bare Cu(111), reaction Hf(NO3)4 → HfN4O12* (with its ring open) at a full inhibitor layer of butanethiol (bound by BuSH → C4H9S* + ½ H2; 6.1 per nm²), less one molecule per cell,, 1.48 nm² cell, gas at 10 Pa
functional: transition-state theory on r2SCAN+rVV10
remark: not checked against measurements; from a constrained structure, not a true saddle; the adsorbed precursor is ionized, so this holds only at about one per cell; the inhibitors move aside, over an unknown barrier; the top may be a constrained point on the way into the layer; with estimated vibrations
log10 of the net rate per site in s⁻¹, ignoring competing reactions (150 °C): -9.8
log10 of the net rate per site in s⁻¹, ignoring competing reactions (250 °C): -8.0
log10 of the net rate per site in s⁻¹, ignoring competing reactions (350 °C): -6.8

w-CoO(0001) with a bridging OH density of 5.7 × 10¹⁴ cm⁻² (Co native oxide model), reaction OH* + Hacac → acac* + H2O (Hacac = acetylacetone (enol)), 1.40 nm² slab cell, gas phase at 10 Pa
functional: transition-state theory on rev-vdW-DF2//r2SCAN+rVV10
remark: this method missed its lab check on sticking probabilities; this method nearly closes the oxide's gap
log10 of the net rate per site in s⁻¹, ignoring competing reactions (150 °C): 3.1
log10 of the net rate per site in s⁻¹, ignoring competing reactions (250 °C): 2.3
log10 of the net rate per site in s⁻¹, ignoring competing reactions (350 °C): 1.9
log10 of the net rate per site in s⁻¹, ignoring competing reactions (450 °C): 1.5

clean TiN(100), reaction Ru(chd)(CO)3 → Ru(chd)(CO)2* + CO* (Ru(chd)(CO)3 = tricarbonyl(1,3-cyclohexadiene)ruthenium), 1.16 nm² slab cell, gas phase at 10 Pa
functional: transition-state theory on r2SCAN+rVV10
remark: this method missed its lab check on sticking probabilities; the product can fall back, so it assumes a further step that takes 1 s
log10 of the net rate per site in s⁻¹, ignoring competing reactions (150 °C): 1.2
log10 of the net rate per site in s⁻¹, ignoring competing reactions (250 °C): -0.1
log10 of the net rate per site in s⁻¹, ignoring competing reactions (350 °C): -2.5
log10 of the net rate per site in s⁻¹, ignoring competing reactions (450 °C): -4.2

a-SiO<sub>2</sub> slab with 4.1 surface OH per nm², reaction [C2H3O2]* + MoOF4 → F* + [C2H3O2]MoOF3 at a full inhibitor layer of acetic acid (bound by AcOH + OH* → C2H3O2* + H2O; 3.4 per nm²), 1.45 nm² slab cell, gas phase at 10 Pa
functional: transition-state theory on HSE06-D3(BJ)//r2SCAN+rVV10
remark: not checked against measurements; from a constrained structure, not a true saddle; one patch of a glass that a learned potential made; the slab has a lower form; with estimated vibrations
log10 of the net rate per site in s⁻¹, ignoring competing reactions (250 °C): 1.5
log10 of the net rate per site in s⁻¹, ignoring competing reactions (400 °C): 1.0
log10 of the net rate per site in s⁻¹, ignoring competing reactions (550 °C): 0.7